{"formula": "pristine Si(100) in the p(2×2) asymmetric-dimer structure", "case": "one impact of a neutral 25 eV Ar atom, launched straight down at a 0 K slab, toward a spot 0.1 Å from the highest Si atom, on a line 0.10 Å from a top Si and 1.82 Å from another Si 1.4 Å below the top", "xc": "r2SCAN molecular dynamics", "remark": "not checked against measurements; one trajectory, not a mean", "number of the slab's bonds left broken (between the atoms that remain, after relaxing)": 4, "number of new bonds in the slab (between the atoms that remain, after relaxing)": 8}
{"formula": "clean (111) surface of copper", "case": "one impact of a neutral 50 eV Ar atom, incident along the normal, on a line that passes 0.71 Å from Cu at the top and 1.90 Å from Cu at the top, slab at 0 K", "xc": "PBEsol molecular dynamics", "remark": "not checked against measurements; one trajectory, not a mean", "number of the slab's bonds left broken (between the atoms that remain, after relaxing)": 10, "number of new bonds in the slab (between the atoms that remain, after relaxing)": 5}
{"formula": "bare Si0.5Ge0.5(100), with buckled dimers (p(2×2))", "case": "one impact of a neutral 25 eV Ar atom, incident along the normal, on a line that passes 0.80 Å from Ge at the top and 1.81 Å from Ge 1.5 Å below the top, slab at 0 K", "xc": "r2SCAN molecular dynamics", "remark": "not checked against measurements; a longer run might end differently; one trajectory, not a mean", "number of the slab's bonds left broken (between the atoms that remain, after relaxing)": 4, "number of new bonds in the slab (between the atoms that remain, after relaxing)": 4}
{"formula": "graphite(0001) surface", "case": "one impact of a neutral 30 eV Ar atom, incident along the normal, on a line that passes 0.08 Å from C at the top and 1.36 Å from C at the top, slab at 0 K", "xc": "r2SCAN molecular dynamics", "remark": "not checked against measurements; one trajectory, not a mean", "number of slab bonds that remain broken": 0.00}